{"formula": "Si4GeC3", "sg": "#215", "case": "under uniaxial strain of +1% in the [111] direction", "xc": "DFT-PBE", "E_strain [meV atom⁻¹]": 1.034, "uniaxial stress σ (positive in tension) [GPa]": 2.962}